Compound & Space group & System & Theory & Remark & Isotropic ¹¹⁹Sn hyperfine coupling a [MHz] & Axial ¹¹⁹Sn hyperfine coupling b (A∥ = a + 2b) [MHz] \\
\hline
rutile SnO$_{2}$ & #136 & fluorine substitutional on oxygen next to an indium substitutional on tin, charge +1, spin 1/2, about Cs symmetry, nucleus: Sn with 5 O at 2.00 to 2.06 Å and 1 F at 2.17 Å, 3.91 Å from the atom with the most spin & HSE06 hybrid DFT & the isotropic part lacks core polarization & 10.9 & -0.34 \\